DFT results

1. amorphous Ga-Zn mixed oxide with a molar Ga-to-Zn ratio of 1:5, nearest metal to an H on metal at an O vacancy holding one H (charge -1; with two electrons trapped on metals): LAK on r2SCAN geometries (remark: such values missed their lab check; a learned potential made the glass; some sites may ionize in a larger cell; most sites are probably less stable than at charge +1) size of the quadrupole coupling C_Q of ⁷¹Ga (mean over 4 sites where that is Ga) 15.4 MHz, size of the quadrupole coupling C_Q of ⁷¹Ga (lowest of 4 sites where that is Ga) 9.1 MHz, size of the quadrupole coupling C_Q of ⁷¹Ga (highest of 4 sites where that is Ga) 22.6 MHz, scatter (1σ) of the size of the quadrupole coupling C_Q of ⁷¹Ga (over 4 sites where that is Ga) 6.9 MHz
2. amorphous In-Ga mixed oxide with a molar In-to-Ga ratio of 1:5, nearest metal to an H on metal at an O vacancy holding one H (charge -1; with two electrons trapped on metals): r²SCAN (remark: such values missed their lab check; a learned potential made the glass; some sites may ionize in a larger cell; some sites include a lasting rearrangement of the glass; most sites are probably less stable than at charge +1) size of the quadrupole coupling C_Q of ⁷¹Ga (mean over 22 sites where that is Ga) 21.3 MHz, size of the quadrupole coupling C_Q of ⁷¹Ga (lowest of 22 sites where that is Ga) 7.9 MHz, size of the quadrupole coupling C_Q of ⁷¹Ga (highest of 22 sites where that is Ga) 37.9 MHz, scatter (1σ) of the size of the quadrupole coupling C_Q of ⁷¹Ga (over 22 sites where that is Ga) 7.8 MHz, size of the quadrupole coupling C_Q of ⁷¹Ga (mean over the 11 sites where it's bonded to 3 O and 1 H) 22.0 MHz, size of the quadrupole coupling C_Q of ⁷¹Ga (mean over the 10 sites where it's bonded to 4 O and 1 H) 19.4 MHz